Zn–O cleavage by H$_3$PO$_4$(aq) in Zn(OH)(H$_2$O)$_2$–OGa(OH)$_2$(H$_2$O) (In, Ga, Zn or Sn oxide model cluster, e.g. for IGZO or ITO), extra explicit waters: 3, etchant: 1 M, path: new group binds to the metal first by ωB97M-V/C-PCM//B3LYP-D4 (remark: this method missed its lab check; the metal has fewer neighbors than in many solids, so may react far more easily than its film; the metal may hold too few waters; ωB97M-V's barriers on metals are below measured ones; forms with a further bridge, which can be much lower, were left out) → largest free energy barrier at 25 °C measured from the reactants or any preceding minimum 20.7 kJ mol⁻¹, log10(k$_{Eyring}$/s⁻¹) per bond at 25 °C with 1 mol/L etchant 9.2
O vacancy near the SiO$_2$/Si$_{0.75}$Ge$_{0.25}$(001) interface, Si$_{0.75}$Ge$_{0.25}$ coherently strained to Si, 0.9 Å into the Si0.75Ge0.25 from interface 1, total charge 0, reaction: Si-Si + H2 → Si-H + H-Si by DFT-HSE06 (remark: one path at one site in one model; not checked against measurements) → E$_a$,rev 2.07 eV
Au (gold) in Fm-3m, No. 225, impurity-diffusion jump of one indium atom into a neighboring gold vacancy, hop length 2.92 Å, hop vector (0, 0.5, 0.5) in units of the lattice vectors a, b, c by DFT-PBEsol (remark: not checked against measurements) → migration energy E$_m$ 0.45 eV
wurtzite GaN with Ca on 25% of the cation sites and Zr on 25% of the cation sites, stress-free, one quasi-random Ga24Ca12Zr12N48 cell, single domain by DFT-r2SCAN (remark: not checked against measurements) → elastic stiffness constant C$_{11}$ 208 GPa, elastic stiffness constant C$_{12}$ 120 GPa, elastic stiffness constant C$_{13}$ 105 GPa, elastic stiffness constant C$_{33}$ 150 GPa, elastic stiffness constant C$_{44}$ 62 GPa
clean Si(001)-2×1, strained by +1.5% in its plane, reaction Ge2H6(g) → GeH3* + GeH3* (dissociative adsorption; the two halves go to facing atoms of two dimer rows) at whichever two nearby dimer atoms give the lowest path (bare Si and bare Si), 2.44 nm² cell by HSE06-D3(BJ)//r²SCAN+rVV10 (remark: r2SCAN+rVV10 missed its lab check on barriers; a barrierless path may exist; a spin crossing wasn't calculated; the path was followed in a higher electronic state) → activation energy with respect to the adsorbed reactant 0.36 eV, saddle-point energy relative to the separated reactants -0.26 eV, E$_a$,rev 2.22 eV, overall reaction barrier, maximum energy rise from any state to a subsequent state 0.36 eV
bare TiN(100) slab, reaction [C5H7O2]* + RuO4 → [C5H7O2]O2RuO2* at a full inhibitor layer of acetylacetone (enol) (bound by Hacac → C5H7O2* + ½ H2; 3.4 per nm²), 10 Pa gas pressure, 1.78 nm² cell by transition-state theory on rev-vdW-DF2//r²SCAN+rVV10 (remark: not checked against measurements; each molecule is taken to wait as the bound ion; its electronic state is in doubt; the adsorbed precursor is ionized, so this holds only at about one per cell; the product can fall back, so it assumes a further step that takes 1 s; with estimated vibrations) → base-10 logarithm of the per-site net rate in s⁻¹ at 150 °C, assuming no competing reactions -3.1, base-10 logarithm of the per-site net rate in s⁻¹ at 250 °C, assuming no competing reactions -0.9, base-10 logarithm of the per-site net rate in s⁻¹ at 350 °C, assuming no competing reactions -1.9
bare, unpassivated amorphous InGaZnO$_4$, surface O atom (bonded to 2 Zn, and to Al of the adsorbate; 1.5 Å below the adsorbate-free surface's top heavy atom) beside the adsorbed product of the step AlMe2* → AlMe* + Me* (earlier: AlMe3 monomer dissociates at its bond to Me), coverage = 0.86/nm2 by PBEsol ΔSCF on r²SCAN+rVV10 geometries (remark: its lab check passed, but had no case like this; one small patch, and a learned potential made the glass; the product may have lower forms) → O 1s XPS binding energy referred to the vacuum level of the surface before adsorption and calibrated to a single measured peak 536.47 eV, ΔE$_B$(O 1s) relative to the substrate line 0.38 eV
Ti(N(CH3)2)2(C2H4)Cl adsorbed on Al-terminated Al3Ti(110) by rev-vdW-DF2 → intra-adsorbate C–C bond length 1.47 Å, max. Ti-N bond length (adsorbate) 2.31 Å, max. C-N bond length (adsorbate) 1.48 Å, d_Ti–Cl of the adsorbed species 2.46 Å
Si0.5Ge0.5(100), with OH on each dimer's Si and H on its Ge, on alternate sides of the row, surface Si atom (bonded to O, Si and Ge, and to C of the adsorbate; 1.4 Å below the adsorbate-free surface's top heavy atom) beside reacted InMe3 (split into C2H6In (on Ge and O) and CH3 (on Si)), coverage 0.82 per nm² by HSE06 ΔSCF on r²SCAN+rVV10 geometries (remark: its lab check passed, but had no case like this; one random arrangement of the alloy; other products may be lower) → Si 2p3/2 XPS binding energy referred to the vacuum level of the surface before adsorption and calibrated to a single measured peak 104.70 eV, ΔE$_B$(Si 2p3/2) relative to the substrate line 0.96 eV
gaseous GeOCl2, name: dichlorooxogermanium by ωB97M-V//ωB97X-D3(BJ) → E(cation, optimized) − E(cation, neutral geometry) -0.51 eV, energy of the relaxed anion relative to the anion at the neutral geometry -1.53 eV
La-doped anatase TiO$_2$ with 2 La substituting for Ti and 1 oxygen vacancy per 8 formula units, lowest in energy of the arrangements tried, cell shape and volume relaxed by DFT (LDA) (remark: the same calculation in r2SCAN+rVV10 missed its lab check; the rutile cell is probably only metastable; the rutile cell is partly reconstructed; the anatase cell is probably only metastable; the anatase cell is partly reconstructed; these methods wrongly put other TiO2 phases below rutile) → E$_{rel}$ (rutile reference) -111.8 meV per formula unit
m-hafnium dioxide, substitutional Zr on the Hf site, charge 0, atom: Hf with 7 O at 2.04 to 2.25 Å, 4.0 Å from the defect by DFT-r2SCAN → ground-state Bader charge of Hf 2.65 e, change in Hf Bader charge relative to the perfect crystal 0.00 e
(100) facet of HfF$_4$, ligand transfer F* + B(CH3)3 → CH3* + BF(CH3)2, which hands CH3 to a top Hf atom (originally bonded to 6 F), 1.52 nm² surface cell by ωB97M-V//r²SCAN+rVV10 (remark: not checked against measurements) → binding energy of the reactant on the surface before reaction (negative if bound) -0.40 eV, energy change of reaction, separated reactants to products after desorption 0.65 eV, reaction energy with products still adsorbed, relative to the separated reactants -0.20 eV, product desorption energy 0.85 eV
a-In-Ga-Zn-O (In:Ga:Zn = 3:1:1) containing an H_i defect, 168-atom model no. 5 by r²SCAN + transition-state theory (remark: a learned potential made the glass; the activation energy is too high, to judge by measurements) → E$_a$ from an Arrhenius fit of the defect diffusivity over 100–400 °C, charge state +1 1.27 eV, base-10 logarithm of the diffusivity prefactor D$_0$ in cm²/s in the +1 charge state, 100–400 °C -0.6
amorphous mixed oxide of indium, gallium and zinc in the atomic proportions 4:2:3, O atom (bonded to 2 In and 1 Ga; 1.74 Å from the defect) at an O vacancy holding two H (charge +2; as one H on metal and a hydroxyl; the missing O was bonded to 3 In; nearest metals In at 2.0 Å, In at 2.2 Å, In at 2.2 Å, Ga at 3.0 Å and Zn at 3.1 Å) by DFT-r2SCAN (remark: not checked against measurements; a learned potential made the glass; without the cell's charged background, about 0.2 eV higher per unit of positive charge; with the core hole its sign may differ) → initial-state contribution to the O 1s binding energy shift from the average over O atoms in the defect-free film 0.44 eV, O 1s binding energy shift without final-state effects, relative to the same atom in the absence of the defect 0.81 eV
F-adatom-covered TiSi(210) (Si-terminated, axes b < c < a), surface cell area 0.97 nm² by rev-vdW-DF2 (remark: not checked against measurements) → mean formation energy per adsorbate at 1.0 per nm², against F$_2$(g) -4.17 eV, mean formation energy per adsorbate at 4.1 per nm², against F$_2$(g) -4.09 eV
fluorinated wurtzite ZnO(10-10), with 11.9 F per nm², ligand transfer F* + SiCl2(CH3)2 → Cl* + SiFCl(CH3)2, which hands Cl to a top Zn atom (originally bonded to 4 F and 1 O), 1.34 nm² cell by transition-state theory on HSE06-D3(BJ)//r²SCAN+rVV10 (remark: r2SCAN+rVV10 missed its lab check on barriers; a higher saddle may lie on the way; the surface is metastable, as it has a lower form) → log10 of the pseudo-first-order rate constant in s⁻¹ per free site, from the gas at 1 Torr and 150 °C -0.2, log10 of the pseudo-first-order rate constant in s⁻¹ per free site, from the gas at 1 Torr and 250 °C -0.1, log10 of the pseudo-first-order rate constant in s⁻¹ per free site, from the gas at 1 Torr and 350 °C 0.0, log10 of the first-order rate constant in s⁻¹ for reaction of the adsorbed reactant at 150 °C 4.4, log10 of the first-order rate constant in s⁻¹ for reaction of the adsorbed reactant at 250 °C 5.8, log10 of the first-order rate constant in s⁻¹ for reaction of the adsorbed reactant at 350 °C 6.8
amorphous mixed oxide of indium, gallium and zinc in the atomic proportions 3:1:2, In atom (bonded to 5 O at 2.02 to 2.30 Å), defect-free quenched configuration #1 by DFT-r2SCAN (remark: such values missed their lab check, which had only other elements; a learned potential made the glass) → ¹¹⁵In quadrupole coupling C_Q (eQV_zz/h) -252 MHz, quadrupolar asymmetry 0.61
amorphous mixed oxide of indium, gallium and zinc in the atomic proportions 1:3:6, O atom (neighbours Ga at 1.93 Å (which has 4 O), Zn at 1.96 Å (3 O), Zn at 1.97 Å (4 O), In at 2.25 Å (6 O); 2.26 Å from the defect) at an O vacancy (charge 0; the missing O was bonded to 2 In, 1 Ga and 1 Zn; nearest metals Zn at 1.8 Å, In at 1.8 Å, Ga at 2.3 Å, In at 2.6 Å and Zn at 3.3 Å) by DFT-r2SCAN (remark: such values missed their lab check; a learned potential made the glass; it may ionize in a larger cell; the sign means little, as η is near 1) → ¹⁷O C_Q -1.81 MHz, quadrupolar asymmetry 0.95
zinc-blende gallium(III) phosphide, P on the Ga site, ground-state structure at each charge state q by DFT-HSE06 (remark: not checked against measurements) → Fermi level above E$_V$ at which the stable charge state changes between +1 and 0, for a hydrostatic volume change of -1.5% 1.206 eV, Fermi level above E$_V$ at which the stable charge state changes between +1 and 0, for a hydrostatic volume change of +1.5% 1.233 eV, ε(+1/0) − E$_{VBM}$ at -2% (001) biaxial strain, lowest-energy orientation 1.132 eV, ε(+1/0) − E$_{VBM}$ at +2% (001) biaxial strain, lowest-energy orientation 1.114 eV, ε(+1/0) − E$_{VBM}$ for the lowest-energy orientation under [110] uniaxial stress at -1% strain 1.155 eV, ε(+1/0) − E$_{VBM}$ for the lowest-energy orientation under [110] uniaxial stress at +1% strain 1.195 eV
gaseous CHI2, name: diiodomethyl radical by ωB97M-V//ωB97X-D3(BJ) → C 2p weight in the hole orbital created by vertical ionization 57 %, I 5p weight in the hole orbital created by vertical ionization 41 %, √⟨r²⟩ of the orbital emptied upon vertical ionization 1.9 Å
Sr + Tc system (two neutral atoms in free space), lowest-energy electronic state found by scalar-relativistic r²SCAN → energy of the next electron configuration found above the lowest at 1.8 Å separation 0.41 eV, energy of the next electron configuration found above the lowest at 2 Å separation 0.51 eV, energy of the next electron configuration found above the lowest at 2.2 Å separation 0.66 eV, energy of the next electron configuration found above the lowest at 2.4 Å separation 0.46 eV
hydrogenated a-SiC containing 42 atom % H (Si$_{40}$C$_{44}$H$_{60}$ supercell), reaction Si-Si + H2O → Si-OH + H-Si of one molecule with one Si-Si bond, at one 2.39 Å bond picked for a low transition state, with the attacked Si bonded to 2 C and 2 Si, and the leaving Si to 1 H, 2 C and 1 Si at angles of 98°, 116° and 116° to the bond by r²SCAN+rVV10 (remark: not checked against measurements; the glass is a bond-switching model) → energy of the pre-reaction complex relative to the gas-phase molecule and the bare glass -0.19 eV
Ga$_2$O$_3$ in the amorphous phase, O atom (bonded to 3 Ga; 3.71 Å from the defect) at an O vacancy (charge 0; the missing O was bonded to 3 Ga; nearest metals Ga at 1.3 Å, Ga at 1.7 Å, Ga at 3.0 Å, Ga at 3.2 Å and Ga at 3.3 Å) by DFT-r2SCAN (remark: such values missed their lab check; a learned potential made the glass; includes a lasting rearrangement of the glass) → ¹⁷O C_Q 6.00 MHz, quadrupolar asymmetry 0.36
hydroxylated m-ZrO$_2$(001) (7.5 bridging OH nm⁻²), reaction O-HfCl3* + H2O → O-HfCl2(OH)* + HCl (co-reactant's ligand exchange; following O-H* + HfCl4 → O-HfCl3* + HCl; the grafted Hf is bonded to two O and one OH of the surface), 1.07 nm² surface cell by HSE06-D3(BJ)//r²SCAN+rVV10 (remark: not checked against measurements; other bonds change too) → energy change on going from the separated reactants to the separated products 0.07 eV, energy change from separated reactants to products still adsorbed on the surface -0.53 eV, desorption energy of the gaseous product 0.60 eV
C2/m CuAl(010) / 4 atomic planes of hcp Ru(0001) / C2/m CuAl(010) junction, bottom layer first, near-coincidence cell with 1, 11 and 1 surface unit cells, strain no more than 3.5%, twist angles between neighbouring crystals' close-packed directions θ$_1$ = 5°, θ$_2$ = 5° by r²SCAN + Landauer transport (remark: this method missed its lab check on sharp joins of pure metals; an idealized interface) → RA product 3.59 fΩ m², mean electron reflectance 69.1 %, Landauer conductance divided by cross-sectional area 0.1927 ×10¹⁵ S/m²
cubic gallium(III) arsenide, As on the Ga site, ground-state structure at each charge state q by DFT-HSE06 → relaxation volume at charge +2, Fermi level at the top of the valence band 6.7 Å^3, relaxation volume (charge state +2, electron reservoir at the CBM) 44.2 Å^3, ∂E^f/∂ε$_{biax}$, (001) plane, tensile ε > 0, q = +2, E$_F$ = VBM -35 meV/%, formation energy change per unit tensile strain under [110] uniaxial stress, q = +2, E$_F$ at the valence band maximum -17 meV/%
bare Ru(0001), HfI4 adsorbed on a full inhibitor layer of 3-hexyne (bound by hexyne → C6H9* + ½ H2; 3.2 per nm²), less one molecule per cell,, 1.57 nm² cell by optB88-vdW//r²SCAN+rVV10 (remark: not checked against measurements; it binds more strongly between the inhibitors) → molecular adsorption energy, E(surface + molecule) − E(surface) − E(molecule) -0.66 eV
reaction Si(CH3)3(N(C(CH3)(NCH3))(CH3))* → Me-amd* + Si(CH3)3* on Cu(111), Me-amd: N,N'-dimethylacetamidinate by harmonic transition-state theory on RPBE//rev-vdW-DF2 (remark: the reactant is unbound in this method, so this means little) → log10 k$_f$(200 °C) in s⁻¹ -8.2, log10 k$_f$(300 °C) in s⁻¹ -4.7, log10 k$_f$(400 °C) in s⁻¹ -2.2
the gas-phase dissociation GeCl2(OH)⁻ → GeCl(OH)⁻ + Cl by ωB97M-V//ωB97X-D3(BJ) (remark: not checked against measurements) → dissociation energy at 0 K 4.59 eV
a-SiO$_2$ (4.1 OH/nm²), reaction Ru(C6H6)(chd) → Ru(C6H6)* + chd (Ru(C6H6)(chd) = (benzene)(1,3-cyclohexadiene)ruthenium) at a full inhibitor layer of bis(dimethylamino)dimethylsilane (bound by SiMe2(NMe2)2 + H* → SiC4H12N* + C2H7N; 2.1 per nm²), 1.45 nm² supercell by rev-vdW-DF2//r²SCAN+rVV10 (remark: not checked against measurements; includes a rearrangement of the surface; one patch of a glass that a learned potential made; the slab has a lower form) → ΔE$_r$ for non-interacting reactants going to non-interacting products 3.60 eV
gaseous nPrCHO⁺, doublet, cation of: butanal by ωB97X-D3(BJ) → ZPE correction 3.011 eV